DFT results

crystal; system; method; outward z-displacement of GeH at time 144.74 fs [Å]; outward z-displacement of GeH at time 182.16 fs [Å]
Si0.5Ge0.5(100), with OH on each dimer's Si and H on its Ge, on alternate sides of the row; recoil ejection of GeH from the surface, kick along the outward normal to the group GeH as a whole, which has 1 Ge-Ge and 2 Ge-Si bonds to the surface and whose Ge lies 2.12 Å below the highest atom, 1.22 nm² cell at 0 K, one trajectory after a recoil of 8.166 eV; r2SCAN molecular dynamics; 3.51; 4.02